First-principles data

(Ca, Ti) co-doped layered hexagonal AlN with 8.33% Ca and 8.33% Ti on the cation sites, layers held flat, in-plane cell vectors of the wurtzite phase's (0001) plane scaled by -1% biaxial strain, one special quasi-random Al40Ca4Ti4N48 cell | HSE06 on r2SCAN+rVV10 geometries (remark: not checked against measurements) | total energy difference with respect to the wurtzite-phase film: 438.8 meV per formula unit
Si-doped layered hexagonal Al0.75Sc0.25N with charge-compensating cation vacancies (Si on 6.25%, vacancies on 2.08% of cation sites), layers held flat, in-plane cell vectors of the wurtzite phase's (0001) plane scaled by +2% biaxial strain, one special quasi-random Al32Sc12Si3N48 cell | DFT-PBEsol (remark: not checked against measurements) | total energy difference with respect to the wurtzite-phase film: 133.5 meV per formula unit
Hf-doped layered hexagonal AlN with charge-compensating cation vacancies (Hf on 6.25%, vacancies on 2.08% of cation sites), layers held flat, in-plane cell vectors of the wurtzite phase's (0001) plane scaled by -1% biaxial strain, one special quasi-random Al44Hf3N48 cell | DFT-PBEsol (remark: not checked against measurements) | total energy difference with respect to the wurtzite-phase film: 386.4 meV per formula unit